DFT results

Task: estimate the r2SCAN+rVV10 result for Bi2OF4 (space group No. 63).
Answer: volume 14.7 Å³/atom

Task: estimate the r2SCAN+rVV10 result for the (100) Cd4Te3Se surface (space group No. 25).
Answer: E_surf 0.39 J/m2

Q: What does r2SCAN give for the (310) Ta4ScGe3 surface (space group No. 140)?
A: The work function φ is 3.91 eV.

Task: estimate the r2SCAN result for Ta2Ti4Sr4NaKN12 (space group No. 129).
Answer: B0 115 GPa

Q: What does r2SCAN give for the (0001) hexagonal GaPtMn surface (space group No. 194)?
A: The work function φ is 3.76 eV.

Task: estimate the r2SCAN result for the (201) surface of Ga2Nb3O8 (space group Cm) (remark: may be polar).
Answer: E_surf 0.79 J/m2

Q: What does the study of doping limits (r2SCAN, against HSE06's band edges) give for TiCs3S3 (space group No. 64)?
A: The EF − EV at the p-type doping limit is -0.78 eV.

Q: What does r2SCAN+rVV10 give for germanium (space group No. 12)?
A: The crystallographic density Dx is 5.25 g cm⁻³, the decomposition energy (negative if stable) is 48 meV per atom, the cohesive energy (E_coh) is 4.01 eV atom⁻¹ and the DOS(EF) is 0.04 per eV per atom.
As measured, Ge (Fd-3m) has a cohesive energy of 372 kJ/mol (bulk heat of sublimation). As measured, Ge (α, Fd-3m) has a density of 5.32 g/cm³.

Task: estimate the r2SCAN result for Ni7TaP2 (space group No. 139).
Answer: crystallographic density Dx 9.16 g cm⁻³, decomposition energy (negative if stable) 33 meV per atom, cohesive energy (E_coh) 5.16 eV atom⁻¹ and DOS(EF) 0.76 per eV per atom

Task: estimate the HSE06 result for WMnYKO6 (space group No. 4) (remark: the magnetic order is undecided).
Answer: total magnetic moment per atom 0.00 μB/atom

Task: estimate the r2SCAN+rVV10 result for Cs2Hf2O5 (space group C2/m).
Answer: B0 64 GPa

Q: What does r2SCAN give for Ca6Zr7TcB14O42 (space group No. 148)?
A: The ΔEf is -3.06 eV atom⁻¹.

Q: What does r2SCAN give for Ag2Pt3Ni2 (space group No. 139) (remark: the magnetic order is undecided)?
A: The maximum local magnetic moment is 1.03 Bohr magnetons, the saturation magnetic polarisation Js is 0.00 T, the absolute spin polarisation at the Fermi level is 0.00 % and the E(lowest non-FM order) − E(FM) is -2 meV per magnetic atom.

Q: What does r2SCAN give for the (100) CuLuS2 surface (space group No. 62)?
A: The E_surf is 0.67 J/m2.

Task: estimate the r2SCAN result for the (01-1) WTaY5O12 surface (space group No. 2).
Answer: E_surf 1.02 J/m2

Q: What does r2SCAN give for HfPO3N (space group P41)?
A: The B0 is 228 GPa.

Q: What does r2SCAN+rVV10 give for a neutral Cd monovacancy (V_Cd) in Cd6Te5S (space group No. 156) (Cd-rich conditions)?
A: The defect formation enthalpy ΔHf is 2.48 eV.

Q: What does r2SCAN give for the (100) SnFeV surface (space group No. 216)?
A: The work function φ is 3.77 eV.

Task: estimate the r2SCAN result for PdNi6Si (space group No. 123).
Answer: crystallographic density Dx 9.12 g cm⁻³, decomposition energy (negative if stable) 84 meV per atom, cohesive energy (E_coh) 4.75 eV atom⁻¹ and DOS(EF) 1.01 per eV per atom

Q: What does r2SCAN give for Ta2La2O7Br2 (space group No. 12)?
A: The B0 is 78 GPa.

Task: estimate the PBEsol result for Sn2Hf6C (space group No. 225).
Answer: shear modulus 56 GPa and elastic modulus 147 GPa

Q: What does r2SCAN give for the (21-30) surface of Lu2ReRu3 (space group P63/mmc)?
A: The work function φ is 3.62 eV.

Q: What does r2SCAN, against HSE06's band edges give for H in an interstitial position (H_i) in TiSi5O12 (space group No. 3)?
A: The donor ionization energy ΔED from the conduction band edge is 1.73 eV, the energy separation between the deepest defect level and the nearest band edge is 1.73 eV, the acceptor ionisation energy (EA − EV) is 4.98 eV and the ΔE_form(H_i, q = +1, EF = E_VBM) for a H2 gas reservoir is -2.27 eV.

Q: What does r2SCAN give for Ta2N (space group P-3m1)?
A: The ΔEf is -0.91 eV atom⁻¹.
When Ta2N (phase not stated) is measured, the formation enthalpy is -270.9 kJ/mol (298 K).

Task: estimate the r2SCAN result for the (221) GaCoNb4 surface (space group No. 124) (non-spin-polarized).
Answer: E_surf 2.49 J/m2

Q: What does HSE06 give for HfAlAcCaO6 (space group No. 7)?
A: The theoretical bandgap is 6.55 eV.

Task: estimate the r2SCAN+D4 result for GaSiTe (space group No. 164).
Answer: volume 26.7 Å³/atom

Task: estimate the r2SCAN result for TcTi8Ca7O24 (space group No. 25).
Answer: maximum local magnetic moment 2.34 Bohr magnetons and saturation magnetic polarisation Js 0.08 T

Task: estimate the r2SCAN result for In4RuSr (space group No. 51).
Answer: crystallographic density Dx 7.36 g cm⁻³, decomposition energy (negative if stable) 70 meV per atom, cohesive energy (E_coh) 3.30 eV atom⁻¹ and DOS(EF) 0.61 per eV per atom

Task: estimate the derived from HSE06, and from the study of doping limits (r2SCAN+rVV10, against HSE06's band edges) result for GaMg2LiTe4 (space group No. 31).
Answer: energy span from the hole-doping limit to the electron-doping limit 0.91 eV

Q: What does r2SCAN give for PbCa6SiO2 (space group No. 225)?
A: The crystallographic density Dx is 3.90 g cm⁻³, the decomposition energy (negative if stable) is 8 meV per atom and the cohesive energy (E_coh) is 4.26 eV atom⁻¹.

Q: What does r2SCAN give for Al8W5 (space group No. 87)?
A: The volume is 15.3 Å³/atom.